Computed values

Compound & Symmetry & Functional & net spin moment [μ_B/atom] \\
\hline
orthorhombic InGa₁₂AlN₁₄ & Pmm2 & DFT (r2SCAN) & 0.00 \\
rhombohedral yttrium oxide (Y₂O₃) & R3̄c & DFT (r2SCAN) & 0.00 \\
triclinic Pb₅Bi₄Sn₂Te₁₃ & P1̄ & DFT (r2SCAN) & 0.00 \\
rhombohedral KYHf₃CN₄ & R3m & DFT (r2SCAN) & 0.00 \\